Simulation summary

KNaC2 [Pnma] was studied in DFT-PBEsol, where its electron effective mass equals 1.37 mₑ.
rhombohedral Pb$_{3}$Nb$_{2}$O$_{8}$ [R$\bar{3}$m, #166] was studied in TM, where its electron effective mass equals 1.24 mₑ.